First-principles data

## C13H7Cl3O2 [P-1]
r2SCAN+rVV10 shifted to the HSE06 gap results
threshold energy for direct absorption of 1 per micrometer: 4.34 eV
calculated onset energy in excess of the band gap Eg: 0.09 eV
threshold energy for direct absorption of 10 per micrometer: 4.51 eV
direct absorption coefficient at 589 nm: 0.00 per μm
ideal PCE at 0.5 μm absorber thickness (direct transitions only): 0.0 %

## LaAuBi [C2/m]
r2SCAN+rVV10 results
real part of the relative permittivity at 633 nm: 6.1
optical dielectric constant (imaginary part, 633 nm): 26

## Cl3CoFr [P63/mmc]
r2SCAN+U+rVV10 results
largest magnetic moment from the spin density integrated over an atomic sphere: 2.67 μB
avg. spin splitting (VBM − 1 eV to VBM): 0.007 eV
splitting between spin-up and spin-down bands averaged over the bottom 1 eV of empty states: 0.003 eV
energy of the most stable non-altermagnetic spin configuration with respect to the most stable altermagnetic one: -0.1 meV per magnetic atom

## MnHfV2O6 [P1]
r2SCAN+U results
bulk elastic modulus: 189 GPa

## AcCs2O7Pu2 [P1]
r2SCAN results
hull distance: 23 meV/atom
atomisation energy per atom: 5.57 eV/atom
ρ_calc: 7.96 g cm⁻³
heat of formation with spin-orbit effects included: -3.001 eV/atom

## AgGdMg3Pd2Y2 [Amm2]
r2SCAN results
maximum ρλ over the transport axes: 33.5 ×10⁻¹⁶ Ω m²

## Ba2Cu [I4/mmm]
r2SCAN+rVV10 results
colour parameter L*: 70
a*: 7
b*: 4
CIELAB chroma C*: 8

## NbMnPd2 [P4/mmm]
r2SCAN results
average atomic basin volume of niobium from Bader analysis: 14.1 Å^3
average atomic basin volume of manganese from Bader analysis: 11.9 Å^3
average atomic basin volume of palladium from Bader analysis: 17.4 Å^3

## Tl2PbMnBr6 [R-3]
r2SCAN+U+rVV10 results
hull distance: 54 meV/atom
ρ_calc: 5.79 g cm⁻³
heat of formation with spin-orbit effects included: -0.976 eV/atom

## PtSb2Sr2 [C2/m]
r2SCAN+rVV10 results
average Sr Bader charge: 1.40 e
average Pt Bader charge: -1.24 e
average Sb Bader charge: -0.78 e

## CaZrAs2 [R3m]
r2SCAN results
position of the reflectivity dip: 540 nm
reflectance at the dip minimum: 28 %

## Ba4I3Sb [P2/c]
r2SCAN+rVV10 results
mean atomic volume: 42.7 Å³/atom